Crystal	Space group	Method	Result
tetragonal MgIn2	I4/mmm	optB86b-vdW	average volume per atom 24.1 Å3/atom
monoclinic PdAuCu3	C2/c	r2SCAN meta-GGA	minimum first-shell distance around Cu 2.556 Å; largest Cu–ligand distance in the first coordination shell 2.820 Å